| formula | system | method | remark | highest harmonic wavenumber of the defect's atoms, with the host held [cm-1] | Bader charge of that F [e] |
|---|---|---|---|---|---|
| interstitial F in amorphous In-Ga-Zn oxide (In:Ga:Zn = 3:1:2) | charge -1, as a fluoride ion, with F bonded to In at 2.18 Å, Ga at 2.32 Å, In at 2.34 Å, Zn at 2.50 Å | r²SCAN | a learned potential made the glass | 367 | -0.81 |